[MS-PBEl] WPdNi₄ (F4̄3m, #216): heat of formation = -0.06 eV atom⁻¹
[HSE06] Ba₂ZrHfO₆ (Fm3̄m, #225): theoretical direct gap Eg,dir = 4.917 eV